DFT results

Calculations on I-covered Si(111) at 11.7 I atoms/nm², starting from the clean (2×2) reconstruction with adatoms and rest atoms (1.53 nm² surface cell) with r²SCAN+rVV10 (remark: a rebuilt layer, which a real surface needn't reach) yield a mean Bader charge of added I bonded to 1 Si of -0.47 e and a ⟨d(I–Si)⟩ for added I bonded to 1 Si of 2.484 Å. Calculations on Zn-doped polar orthorhombic ZrO2 (Pca2₁) with Zn on 3.12% of cation sites and charge-compensating vacancies on 1.56% of O sites ((111) epitaxial film, biaxial strain of 0%, alloy modelled by one Zr31ZnO63 SQS, spatially uniform switching by oxygen transit through the metal planes, via Pbcm) with r²SCAN (remark: not checked against measurements) yield a polarization switching barrier of 136.8 meV per formula unit, an energy of the switched state referenced to the as-built state, dopants staying on the same sites of 0.0 meV per formula unit and a half the switched polarization along c of 67.5 μC cm⁻².